Calculated properties

| compound | space group | theory | mass density [g/cm3] | E_coh [eV/atom] | density of states at the Fermi level [per eV per atom] |
|---|---|---|---|---|---|
| Mn6Au2Sn intermetallic | P4/nmm | r2SCAN | 9.61 | 3.50 | 0.30 |